Calculated properties

at 0 K, r2SCAN run on PbSnO₃ (R3c) finished: largest clamped electro-optic coefficient = 11.59 pm/V, constant-strain EO figure of merit n³r in the most favorable direction = 146.3 pm/V, maximum ratio of clamped n³r to the dielectric constant in the field direction = 2.91 pm/V